- SiF4/NiSi(010) adsorption system, bare substrate, Pnma axes with b < a and b < c, adsorbed as the whole molecule, 0.89 per square nanometre: r2SCAN+rVV10 (remark: the thin slab distorts; the surface is metastable, as it has a lower form; at best metastable, as a reacted form is lower in r2SCAN+rVV10) shortest nonbonded distance from adsorbate F to surface Ni 2.78 Å, largest change in Si-F bond length on adsorption 0.008 Å